CeNiP (space group P63/mmc) by r2SCAN meta-GGA → magnetic moment 0.34 μB/atom
rhombohedral LaFeO3 by r2SCAN meta-GGA → magnetic moment 0.00 μB/atom [measured: LaFeO3 (orthorhombic perovskite, Pnma): saturation moment per atom 0.0088 μB (single crystal, in a saturating field, weak ferromagnetic moment of canted antiferromagnet)]
ScMnAsO (space group P4/nmm, No. 129) by r2SCAN+rVV10 → magnetic moment 0.00 μB/atom
MnSbO (space group P4/nmm) by r2SCAN+rVV10 → magnetic moment 0.00 μB/atom